Calculated properties

## V_Ga near the SiO$_2$/Al$_{0.25}$Ga$_{0.75}$N interface on the polar faces of Al$_{0.25}$Ga$_{0.75}$N, distance into Al$_{0.25}$Ga$_{0.75}$N from interface 1 of 5.8 Å, interface 1 being the metal-polar (0001) face of Al$_{0.25}$Ga$_{0.75}$N against SiO$_2$, neighbours 4 N
HISS results
remark: one site in one model; not converged with the cell's size; an unsure charge correction; the same calculation in HSE06 missed its lab check
-1/-2 trap level above the Al$_{0.25}$Ga$_{0.75}$N valence band edge: 2.39 eV
-2/-3 trap level above the Al$_{0.25}$Ga$_{0.75}$N valence band edge: 2.76 eV